Q: What does ωB97M-V/SMD//B3LYP-D4 give for the intermediate in the aqueous oxidation of the Ge-Sn bond of GeH2(OH)-SnH3 (a cluster model of GeSn) by H2O2 (3 further explicit waters, etchant at 1 mol/L, multistep oxidation; at this point: adduct)?
A: The Wiberg bond order (WBO) of the germanium–tin bond to the leaving group is 0.92, the charge of the central Ge in Knizia's intrinsic atomic orbital scheme is 0.59 e and the IAO charge on the leaving Sn is 0.49 e.